{"formula": "KYSn2O6", "sg": "Amm2", "case": "under 2.5 GPa pressure", "xc": "r2SCAN", "reciprocal of the direction-averaged inverse hole effective mass [m_e]": 1.607}
{"formula": "CdSb2", "sg": "Pna21", "xc": "AM05", "reciprocal of the direction-averaged inverse hole effective mass [m_e]": 0.347}
{"formula": "WMo2S6", "sg": "P3m1", "xc": "PBE+D3(BJ)", "reciprocal of the direction-averaged inverse hole effective mass [m_e]": 0.673}
{"formula": "BaMgF2I2", "sg": "Cm", "xc": "r2SCAN", "remark": "doubtful", "reciprocal of the direction-averaged inverse hole effective mass [m_e]": 1.032}
{"formula": "ordered MgGa0.5Al1.5O4", "sg": "C2/m", "xc": "PBEsol+D3", "remark": "doubtful", "reciprocal of the direction-averaged inverse hole effective mass [m_e]": 1.061}
{"formula": "Ba2ZrPbO6", "sg": "P4/mmm", "xc": "PBE", "remark": "doubtful", "reciprocal of the direction-averaged inverse hole effective mass [m_e]": 1.556}
{"formula": "Cs2FCl", "sg": "R-3m", "xc": "PBEsol", "remark": "doubtful", "reciprocal of the direction-averaged inverse hole effective mass [m_e]": 2.490}
{"formula": "ordered Ge2.5Sn0.5N4", "sg": "Pm", "case": "biaxial ε∥ = -0.5%, (100) plane", "xc": "PBE", "remark": "doubtful", "reciprocal of the direction-averaged inverse hole effective mass [m_e]": 4.325}
{"formula": "CsPbF2I", "sg": "Pmmm", "xc": "RPBE", "remark": "doubtful", "reciprocal of the direction-averaged inverse hole effective mass [m_e]": 1.545}
{"formula": "ordered Cs0.5Rb0.5BiF4", "sg": "P2/m", "xc": "PBEsol", "remark": "doubtful", "reciprocal of the direction-averaged inverse hole effective mass [m_e]": 2.025}
{"formula": "ordered Hf0.5Ti0.5S2", "sg": "P21/m", "xc": "PBEsol+U", "remark": "doubtful", "reciprocal of the direction-averaged inverse hole effective mass [m_e]": 0.680}
{"formula": "TiSiC2", "sg": "P63mc", "xc": "PBEsol", "remark": "doubtful", "reciprocal of the direction-averaged inverse hole effective mass [m_e]": 1.552}